Calculated properties

Cu in place of one Ti atom 0.2 Å below the Si/Ti-terminated Ti5Si3(0001) surface was studied in rev-vdW-DF2, where its height h of Cu above the top atoms of the bare surface equals -0.44 Å, its shift of Cu from its lattice site equals 0.30 Å, its closest copper–silicon contact distance equals 2.48 Å, its closest copper–titanium contact distance equals 2.83 Å, its Bader charge of the copper atom equals -0.35 e and its maximum host-atom displacement equals 0.08 Å.